NbMnCo (space group Imma, no. 74); r²SCAN; cell volume per atom 13.3 Å3/atom
C16H12O11U (space group P-1, no. 2); r²SCAN+rVV10; number of electrons in occupied 2p states per C atom 2.6; DOS-weighted average of E − E_VBM over occupied C 2p states -4.43 eV; number of electrons in occupied 2p states per O atom 4.6; DOS-weighted average of E − E_VBM over occupied O 2p states -3.34 eV
KTl2RuBr8 (space group P2/m, no. 10); r²SCAN+rVV10; Re(ε) at 633 nm 3.6; imaginary part of the relative permittivity at 633 nm 2.2
InWOF2 (space group P4/mmm); r²SCAN+U; electron effective mass m* 0.37 m0
Ca2Nb2O7 (space group C2/m); r²SCAN shifted to the HSE06 gap; long-wavelength limit of the optical refractive index n_∞ 1.85; optical permittivity ε_opt 3.42; real part of the complex refractive index at 589 nm 1.88; Δn(λ → ∞) 0.046; birefringence Δn at 589 nm 0.046; Abbe number 36 [experimental value: Ca2Nb2O7 (phase not stated): refractive index 1.97 (single crystal, least principal value)]
HfZr2Al (space group P4/mmm); r²SCAN; R(450 nm) 45 %; R(550 nm) 56 %; R(633 nm) 60 %; R(650 nm) 59 %
BaMgTiF7 (space group P21/c); r²SCAN+U; m(Ti) 0.69 μB
Na3WO3N (space group Pmn21, no. 31); r²SCAN; cell volume per atom 15.8 Å3/atom
Ba2CmF8 (space group C2/m, no. 12); r²SCAN; cell volume per atom 15.7 Å3/atom
Nb2Ga (space group P42/mnm, no. 136); r²SCAN; ratio of absorption cross-section to particle volume for a small sphere suspended in water at wavelengths of 400 to 700 nm 12 μm²/μm³; ratio of absorption cross-section to particle volume for a small sphere suspended in water at wavelengths of 700 to 1350 nm 3.7 μm²/μm³
SrCa (space group P4/nmm, no. 129); r²SCAN; Im ε_inter at ħω = 0.5 eV 57; Im ε_inter at ħω = 0.75 eV 29; Im ε_inter at ħω = 1 eV 20; Im ε_inter at ħω = 1.25 eV 15; Im ε_inter at ħω = 1.5 eV 9.7; Im ε_inter at ħω = 2 eV 4.1
Pd4CuGa (space group Cmmm, no. 65); r²SCAN; mean net atomic charge of Pd from Bader analysis -0.24 e; mean net atomic charge of Cu from Bader analysis 0.26 e; mean net atomic charge of Ga from Bader analysis 0.71 e